DFT results

[HSE06] CaFeTeO6 (P312): largest magnitude of the magnetisation integrated over one Fe-centred atomic sphere = 3.36 μ_B, largest magnitude of the magnetisation integrated over one O-centred atomic sphere = 0.11 μ_B